First-principles data

Formula	Case	Method	Remark	avg. bond length (stretching bonds) [Å]
amorphous SiO2 with a surface OH density of 4.1 nm⁻²	band of the antisymmetric C-H stretch of CH3 bonded to C (mixed with the antisymmetric C-H stretch of CH3 bonded to N; 3 modes per cell) at the reacting site before the step (O)2Hf(NEtMe)2* + H2O → (O)2Hf(NEtMe)(OH)* + HNEtMe (earlier: Hf(NEtMe)4 binds at O-H and loses NEtMe as HNEtMe, then the grafted group loses NEtMe as HNEtMe to another O-H), cell area 1.5 nm²	rev-vdW-DF2	one small patch, and a learned potential made the glass	1.101